Computed values

Task: estimate the r2SCAN meta-GGA result for Zr4O5N2 (space group Fmm2, no. 42).
Answer: theoretical band gap Eg 2.93 eV

Task: estimate the HSE06 hybrid DFT result for Rh2Sn3S3 (space group R-3, no. 148).
Answer: theoretical band gap Eg 1.00 eV

Task: estimate the GW (G0W0@r2SCAN) result for Ca2OCl2 (space group P2_1/c, no. 14).
Answer: theoretical band gap Eg 6.76 eV

Task: estimate the HSE06 hybrid DFT result for Na2LiBe2F7 (space group P-42_1m, no. 113).
Answer: theoretical band gap Eg 9.44 eV